At the PBEsol level, NaCa3Bi2H in Immm (remark: without LO-TO splitting) shows a highest-frequency Γ mode without LO–TO splitting of 886 cm⁻¹.

At the PBEsol level, hexagonal RuNbZrC in P-6m2 (remark: without LO-TO splitting) shows a highest-frequency Γ mode without LO–TO splitting of 597 cm⁻¹.

At the PET-OMat-S (machine-learned potential) level, rhombohedral Au2Pt3 in R-3m (remark: without LO-TO splitting) shows a highest-frequency Γ mode without LO–TO splitting of 165 cm⁻¹.

According to PET-OMAD-S (machine-learned potential), monoclinic W3Nb4 in Cm (remark: without LO-TO splitting) has a highest-frequency Γ mode without LO–TO splitting of 233 cm⁻¹.

According to SevenNet-0 (machine-learned potential), tetragonal GaNi2Hf2 in P4/mbm (remark: without LO-TO splitting) has a highest-frequency Γ mode without LO–TO splitting of 236 cm⁻¹.

According to PBEsol, Rh8Sn in I4/mmm (remark: without LO-TO splitting) has a highest-frequency Γ mode without LO–TO splitting of 221 cm⁻¹.

At the rVV10 level, monoclinic CrPS3Te in C2/m (remark: without LO-TO splitting) shows a highest-frequency Γ mode without LO–TO splitting of 538 cm⁻¹.

According to PBEsol, trigonal BeBaPH in P3m1 (remark: without LO-TO splitting) has a highest-frequency Γ mode without LO–TO splitting of 1471 cm⁻¹.

According to EAM (force field), orthorhombic Au5Ta in Amm2 (remark: without LO-TO splitting) has a highest-frequency Γ mode without LO–TO splitting of 118 cm⁻¹.

At the PBEsol level, Y2IrIn in P4/mmm (remark: without LO-TO splitting) shows a highest-frequency Γ mode without LO–TO splitting of 187 cm⁻¹.

According to EAM (force field), hexagonal Co2Mo in P63/mmc (remark: without LO-TO splitting) has a highest-frequency Γ mode without LO–TO splitting of 403 cm⁻¹.

According to r2SCAN, cubic Fe2MnGe in F-43m (remark: doubtful; without LO-TO splitting) has a highest-frequency Γ mode without LO–TO splitting of 279 cm⁻¹.

According to MACE-MPA-0 (machine-learned potential), hexagonal Al3RhIr2Hf3 in P-62m (remark: without LO-TO splitting) has a highest-frequency Γ mode without LO–TO splitting of 309 cm⁻¹.

According to MACE-MPA-0 (machine-learned potential), Nb5Mo4Cu in P4/mmm (remark: without LO-TO splitting) has a highest-frequency Γ mode without LO–TO splitting of 246 cm⁻¹.

At the PET-OMAD-S (machine-learned potential) level, rhombohedral CaSrNCl in R3m (remark: without LO-TO splitting) shows a highest-frequency Γ mode without LO–TO splitting of 412 cm⁻¹.

At the MEAM (force field) level, Ti3Co2 in P4/mmm (remark: without LO-TO splitting) shows a highest-frequency Γ mode without LO–TO splitting of 360 cm⁻¹.

According to PET-OMat-S (machine-learned potential), In5Al in Cmmm (remark: doubtful: it relaxed to a cell whose proportions differ from the given one's by over 8%; without LO-TO splitting) has a highest-frequency Γ mode without LO–TO splitting of 122 cm⁻¹.

At the PET-OMat-S (machine-learned potential) level, Ti3Ru2Pt in P4/mmm (remark: without LO-TO splitting) shows a highest-frequency Γ mode without LO–TO splitting of 291 cm⁻¹.

At the PBEsol level, Zr5FeZn4 in P4/mmm (remark: without LO-TO splitting) shows a highest-frequency Γ mode without LO–TO splitting of 225 cm⁻¹.

According to PBEsol, tetragonal InPt4 in I4/m (remark: without LO-TO splitting) has a highest-frequency Γ mode without LO–TO splitting of 170 cm⁻¹.

According to PBEsol, monoclinic Pt8Fe2Mn in C2/m (remark: without LO-TO splitting) has a highest-frequency Γ mode without LO–TO splitting of 233 cm⁻¹.

According to PBEsol, tetragonal FeMn4Ta5 in P4/mmm (remark: without LO-TO splitting) has a highest-frequency Γ mode without LO–TO splitting of 294 cm⁻¹.

According to SevenNet-l3i5 (machine-learned potential), orthorhombic InPt6Mg5 in Immm (remark: without LO-TO splitting) has a highest-frequency Γ mode without LO–TO splitting of 296 cm⁻¹.

At the SevenNet-l3i5 (machine-learned potential) level, In4AlP2Sb3 in Cm (remark: without LO-TO splitting) shows a highest-frequency Γ mode without LO–TO splitting of 338 cm⁻¹.

According to PBEsol, rhombohedral Ga4NiRu2La in R-3m (remark: without LO-TO splitting) has a highest-frequency Γ mode without LO–TO splitting of 235 cm⁻¹.

At the PBEsol level, YMn4Si2 in Cmmm (remark: without LO-TO splitting) shows a highest-frequency Γ mode without LO–TO splitting of 453 cm⁻¹.

At the SevenNet-0 (machine-learned potential) level, tetragonal In2Sc4O in I4/mmm (remark: doubtful: it relaxed to a cell whose proportions differ from the given one's by over 8%; without LO-TO splitting) shows a highest-frequency Γ mode without LO–TO splitting of 338 cm⁻¹.

At the MACE-MPA-0 (machine-learned potential) level, trigonal TiCr2Ag2Se6 in P-31m (remark: without LO-TO splitting) shows a highest-frequency Γ mode without LO–TO splitting of 236 cm⁻¹.

According to PET-MAD-S 1.6 (machine-learned potential), trigonal Ga2Mo3VC2 in P3m1 (remark: without LO-TO splitting) has a highest-frequency Γ mode without LO–TO splitting of 624 cm⁻¹.

At the MACE-MPA-0 (machine-learned potential) level, monoclinic CuBaSbSe3 in P21/m (remark: without LO-TO splitting) shows a highest-frequency Γ mode without LO–TO splitting of 174 cm⁻¹.

According to PBEsol, tetragonal AlRh5Ti4 in P4/mmm (remark: without LO-TO splitting) has a highest-frequency Γ mode without LO–TO splitting of 348 cm⁻¹.

According to SevenNet-l3i5 (machine-learned potential), orthorhombic Bi2Au3Mg8 in Cmmm (remark: without LO-TO splitting) has a highest-frequency Γ mode without LO–TO splitting of 264 cm⁻¹.